According to r2SCAN+SOC, LaAu3In4 (P4/mmm) has a DOS near EF (about ±0.4 eV) of 0.408 states/eV per atom.
At the HSE06 level, tetragonal Sc4Bi4TeSe3 (No. 107) (remark: doubtful: it includes the strain energy of another functional's geometry) shows an E_form of -0.95 eV per atom.
At the PBEsol+D3(BJ) level, a monoclinic HgZn3Te4(010) slab (No. 8) (4.4 Å film) shows a calculated energy band gap of 2.32 eV.
At the revTPSS level, an orthorhombic KCNS(010) slab (13.1 Å film) (remark: doubtful: it includes the strain energy of another functional's geometry) shows a surface energy of 0.14 J m⁻².
At the PBEsol level, a Cu dopant on a Hg site in rhombohedral CdHgS2 (No. 160) (1 in 7) (remark: doubtful) shows a net spin magnetisation per cell of 0.399 μ_B and a largest atomic spin magnetic moment of 0.103 μ_B.
According to r2SCAN0, Sn3Pt2S10 (P-3m1) has a calculated maximum gap around the Fermi energy of 1.955 eV and a calculated E_gap (HOMO-LUMO) of 1.955 eV.
At the r2SCAN level, monoclinic Ti4TaRu (No. 12) shows an a-axis length of 9.527 angstrom, a lattice parameter b of 4.503 angstrom, a length of lattice vector c of 5.531 angstrom, a mass density of 8.048 g/cm^3, an average nearest-neighbor distance of 2.627 angstrom and a ∠(a, c) of the conventional cell of 124.6 degrees.
At the PBEsol+U+SOC level, cubic CsRbMnI6 (No. 216) shows a total magnetic moment per atom of 0.39 μB/atom.